Calculated properties

Crystal, Symmetry, System, Functional, Result, expt.
Hf2ZrSnO8, I-42m, -, r²SCAN, length of lattice vector a 5.073 angstrom; c 10.52 angstrom; mass per unit volume 8.526 g/cm³; average nearest-neighbor distance 2.031 angstrom, -
AgSbO2, P4mm, -, PBE+D3(BJ), length of lattice vector a 3.789 angstrom; c 4.088 angstrom; mass per unit volume 7.401 g/cm³; average nearest-neighbor distance 2.174 angstrom, -
HfW2MoN4, "P-3m1, trigonal", -, r²SCAN, length of lattice vector a 2.886 angstrom; c 11.59 angstrom; mass per unit volume 13.87 g/cm³; average nearest-neighbor distance 2.197 angstrom; d_min(Mo–first shell) 2.197 angstrom; largest Mo–ligand distance in the first coordination shell 2.197 angstrom, -
Zr2Fe3Ge, "P6_3/mmc, hexagonal", -1.2% (0001) biaxial strain, LDA, length of lattice vector a 4.854 angstrom; c 7.987 angstrom; mass per unit volume 8.612 g/cm³; average nearest-neighbor distance 2.524 angstrom; d_min(Ge–first shell) 2.470 angstrom; largest Ge–ligand distance in the first coordination shell 2.470 angstrom, "unstrained Zr2Fe3Ge (MgZn2 type, P63/mmc): a = 5.02, c = 8.169 Å"
fluorite ThO2, -, -, r²SCAN, length of lattice vector a 5.602 angstrom; mass per unit volume 9.977 g/cm³; average nearest-neighbor distance 2.426 angstrom; d_min(Th–first shell) 2.426 angstrom; largest Th–ligand distance in the first coordination shell 2.426 angstrom, "a = 5.599 Å (298 K, powder XRD), density = 10.01 g/cm³ (bulk density of ceramic product)"
TiNi3GeSi3, "Pm, monoclinic", -, PBE, length of lattice vector a 5.688 angstrom; b 3.046 angstrom; c 6.264 angstrom; mass per unit volume 5.828 g/cm³; average nearest-neighbor distance 2.377 angstrom; angle between the a and c axes of the conventional cell 90.94 degrees, -
WMoS2Te2, "P3m1, trigonal", +1.6% axial strain in the [1-100] direction, rev-vdW-DF2, length of lattice vector a 3.386 angstrom; c 13.24 angstrom; mass per unit volume 7.641 g/cm³; average nearest-neighbor distance 2.532 angstrom; d_min(Mo–first shell) 2.436 angstrom; largest Mo–ligand distance in the first coordination shell 2.728 angstrom, -
Cs4WTeO6, P3, -, LDA, length of lattice vector a 6.644 angstrom; c 7.839 angstrom; mass per unit volume 5.203 g/cm³; average nearest-neighbor distance 2.208 angstrom; d_min(O–first shell) 1.778 angstrom; largest O–ligand distance in the first coordination shell 1.870 angstrom, -
BaSrRu2O6, "Imm2, orthorhombic", -, PBEsol, length of lattice vector a 5.577 angstrom; b 7.869 angstrom; c 5.615 angstrom; mass per unit volume 7.050 g/cm³; average nearest-neighbor distance 2.101 angstrom, -
CoNi4Cu5, "P-6m2, hexagonal", pressure: 20 GPa, PBEsol, length of lattice vector a 2.400 angstrom; c 19.96 angstrom; mass per unit volume 10.20 g/cm³; average nearest-neighbor distance 2.400 angstrom; d_min(Co–first shell) 2.400 angstrom; largest Co–ligand distance in the first coordination shell 2.443 angstrom, -
Nb3V3Sn2, "R32, rhombohedral", -, LDA, length of lattice vector a 7.228 angstrom; c 8.575 angstrom; mass per unit volume 8.591 g/cm³; average nearest-neighbor distance 2.597 angstrom; d_min(Nb–first shell) 2.531 angstrom; largest Nb–ligand distance in the first coordination shell 3.165 angstrom, -
Nb3Si3C5, Cm, -, PBEsol, length of lattice vector a 4.509 angstrom; b 10.06 angstrom; c 5.526 angstrom; mass per unit volume 6.072 g/cm³; average nearest-neighbor distance 1.932 angstrom; angle between the a and c axes of the conventional cell 112.7 degrees, -